Calculated properties

With DFT-PBEsol, we obtain for the (010) surface of fergusonite LuNbO4 (C2/c) (10.8 Å film) a surface energy of 1.3 J/m².
Calculations on a Pt-on-Ag substitution in Cu6Ag (R-3, rhombohedral) (1 of 4 replaced) with PET-OMat-S (machine-learned potential) yield a substitution energy E_sub of -0.9 eV.
With DFT (LDA), we obtain for a (1 1 0) slab of Zn5PdPt4 (P4/mmm, tetragonal) (d_slab = 6.0 Å) (remark: doubtful: it includes the strain energy of another functional's geometry) a surface energy of 2.1 J/m².
Calculations on Bi5La3Mg (P6_3/mcm, hexagonal) with DFT-PBEsol yield a lattice constant a of 9.709 Å and a c of 6.503 Å.